With optB88-vdW//rev-vdW-DF2, we obtain for the reaction Rh(acac)(cod)* → Rh(cyclo[CCH2CH2CHCHCH2CH2CH])(acac)* + H* on Rh(100) (acac: acetylacetonate, cod: 1,5-cyclooctadiene) (remark: the same calculation in rev-vdW-DF2 missed its lab check) an activation barrier from the adsorbed reactant of 0.17 eV and an energy of the transition state relative to the gas-phase reactant of -3.07 eV.